Ca3Pb2Bi2O12 (P-31c); HSE06; theoretical E$_{g}$ (direct): 2.68 eV
Cs$_{2}$CdSnO$_{4}$ (I-4, #82); HSE06; theoretical E$_{g}$ (direct): 3.38 eV
Li$_{2}$CaO$_{2}$ (P-3m1, #164); BEEF-vdW; theoretical E$_{g}$ (direct): 5.01 eV
YBr2F (P63/mmc); HSE06; theoretical E$_{g}$ (direct): 4.95 eV
BaSr(CO$_{3}$)$_{2}$ (P2$_{1}$/m, #11); r²SCAN; theoretical E$_{g}$ (direct): 5.05 eV
BC$_{2}$N (R3m, #160); HSE06; theoretical E$_{g}$ (direct): 7.25 eV
RbCuSe (P6$_{3}$/mmc, #194); HSE06; theoretical E$_{g}$ (direct): 1.25 eV
Tl$_{3}$PO$_{4}$ (trithallium phosphate) (P6$_{3}$, #173); r2SCAN+rVV10; theoretical E$_{g}$ (direct): 3.07 eV
KAlPH (P3m1, #156); r2SCAN+rVV10; theoretical E$_{g}$ (direct): 3.21 eV
BaP$_{3}$ (C2/m, #12); HSE06; theoretical E$_{g}$ (direct): 1.29 eV
Sr3GaN3 (P63/m); HSE06; theoretical E$_{g}$ (direct): 1.54 eV
BiSbCl6 (P3); HSE06+D3; theoretical E$_{g}$ (direct): 4.88 eV; volumetric mass density: 4.06 g/cm3; energy relative to competing phases: 14 meV per atom